Rh4Ni (R-3m) by r2SCAN => modulus of rigidity 147 GPa, Young's modulus 371 GPa, Poisson's ratio (μ) 0.26, density 11.8 g/cc, bulk modulus 262 GPa, universal anisotropy index A^U 0.34